DFT results

r2SCAN+rVV10 gives h-BC3 in P6_3/mmc, No. 194 a theoretical density of 1.94 g/cc, a decomposition energy ΔEd (compound minus competing phases) of 236 meV/atom and an E_coh of 7.16 eV/atom. DFT-PBEsol predicts that NaCu2P in Cmcm, No. 63 has a theoretical density of 4.80 g/cc and a D(EF) of 0.29 per eV per atom.